When NH3 adsorbed on bare Pd(111) (coverage 0.95 per nm², intact) is calculated with r²SCAN+rVV10, the shortest interfacial N-Pd bond, adsorbate N to substrate Pd is 2.13 Å and the largest change in N-H bond length on adsorption is 0.001 Å.